r2SCAN+rVV10 with HSE06 band edges predicts that the cubic CdSe(100)/cubic CdS(100) heterojunction, lattice match 2 (remark: this method missed its lab check) has a conduction offset (film less substrate) of -0.15 eV.
HSE predicts that the AlAs(110)/ZnSe(110) heterojunction (remark: this method missed its lab check) has a conduction offset (film less substrate) of 0.28 eV.